First-principles data

r²SCAN gives an AuV/a-ZrO2 stack (remark: a learned potential made the glass) a work function of the parted electrode of 4.18 eV and a unrelaxed work of separation of 2.15 J/m².

r²SCAN predicts that a Pt3Ti/a-Al2O3 stack (remark: a learned potential made the glass) has a work function of the parted electrode of 4.55 eV and a unrelaxed work of separation of 1.81 J/m².